According to HSE06 on r2SCAN geometries, an O atom (neighbours Zn at 1.89 Å (which has 4 O), Zn at 1.95 Å (5 O), In at 2.02 Å (5 O); 3.09 Å from the defect) at an O vacancy (charge +2; the missing O was bonded to 1 In, 1 Ga and 2 Zn; nearest metals In at 2.4 Å, Zn at 2.4 Å, Ga at 2.6 Å, Zn at 3.0 Å and Zn at 3.2 Å) in amorphous InGaZnO4 cooled from the melt at 270 K/ps (remark: such values missed their lab check; a learned potential made the glass) has a quadrupole coupling C_Q of ¹⁷O of 3.99 MHz and a field-gradient asymmetry η of 0.68.